r2SCAN with spin–orbit coupling run on Rb4CuAgAs2 (space group No. 12) finished: valence-band spin splitting = 0.00 meV, linear-in-k valence-band spin-splitting parameter = 0.00 eV Å, conduction-band spin splitting = 0.00 meV, CB spin-splitting coefficient α = 0.00 eV Å
r2SCAN with spin–orbit coupling run on MgSnMoO6 (space group No. 102) finished: valence-band spin splitting = 0.00 meV, conduction-band spin splitting = 0.00 meV
r2SCAN with spin–orbit coupling run on NaPbGaF6 (space group P312) finished: valence-band spin splitting = 1 meV, conduction-band spin splitting = 440 meV
r2SCAN with spin–orbit coupling run on C3H6N4O3 (space group No. 15) finished: valence-band spin splitting = 0.00 meV, linear-in-k valence-band spin-splitting parameter = 0.00 eV Å, conduction-band spin splitting = 0.00 meV, CB spin-splitting coefficient α = 0.00 eV Å
r2SCAN with spin–orbit coupling run on Na3AlP3O9N (space group No. 198) finished: valence-band spin splitting = 0.00 meV, conduction-band spin splitting = 0.00 meV
r2SCAN with spin–orbit coupling run on LiAg2NbSe4 (space group No. 111) finished: valence-band spin splitting = 0.00 meV, conduction-band spin splitting = 0.00 meV, CB spin-splitting coefficient α = 0.08 eV Å
r2SCAN with spin–orbit coupling run on BiVO4 (space group C2/c) finished: valence-band spin splitting = 0.00 meV, linear-in-k valence-band spin-splitting parameter = 0.00 eV Å, conduction-band spin splitting = 0.00 meV, CB spin-splitting coefficient α = 0.00 eV Å
r2SCAN with spin–orbit coupling run on Cs2KLaCl6 (space group P21/c) finished: valence-band spin splitting = 0.00 meV, linear-in-k valence-band spin-splitting parameter = 0.00 eV Å, conduction-band spin splitting = 0.00 meV, CB spin-splitting coefficient α = 0.00 eV Å
r2SCAN with spin–orbit coupling run on LiTlCrO4 (space group No. 173) finished: valence-band spin splitting = 0.00 meV, conduction-band spin splitting = 0.00 meV, CB spin-splitting coefficient α = 0.06 eV Å
r2SCAN with spin–orbit coupling run on Cs2RbKV2O7 (space group No. 12) finished: valence-band spin splitting = 0.00 meV, linear-in-k valence-band spin-splitting parameter = 0.00 eV Å, conduction-band spin splitting = 0.00 meV, CB spin-splitting coefficient α = 0.00 eV Å
r2SCAN with spin–orbit coupling run on Re2SCl8 (space group No. 12) finished: valence-band spin splitting = 0.00 meV, linear-in-k valence-band spin-splitting parameter = 0.00 eV Å, conduction-band spin splitting = 0.00 meV, CB spin-splitting coefficient α = 0.00 eV Å
r2SCAN with spin–orbit coupling run on YBr4 (space group C2/m) finished: valence-band spin splitting = 0.00 meV, linear-in-k valence-band spin-splitting parameter = 0.00 eV Å, conduction-band spin splitting = 0.00 meV, CB spin-splitting coefficient α = 0.00 eV Å
r2SCAN with spin–orbit coupling run on Ga2S3 (space group No. 109) finished: valence-band spin splitting = 0.00 meV, conduction-band spin splitting = 0.00 meV
r2SCAN with spin–orbit coupling run on Li4PtSiO6 (space group C2) finished: valence-band spin splitting = 170 meV, conduction-band spin splitting = 34 meV, CB spin-splitting coefficient α = 0.17 eV Å
r2SCAN with spin–orbit coupling run on CsPaCl14 (space group No. 1) finished: valence-band spin splitting = 13 meV, linear-in-k valence-band spin-splitting parameter = 0.10 eV Å, conduction-band spin splitting = 18 meV, CB spin-splitting coefficient α = 0.09 eV Å
r2SCAN with spin–orbit coupling run on Ag6MgBr8 (space group No. 225) finished: valence-band spin splitting = 0.00 meV, linear-in-k valence-band spin-splitting parameter = 0.00 eV Å, conduction-band spin splitting = 0.00 meV, CB spin-splitting coefficient α = 0.00 eV Å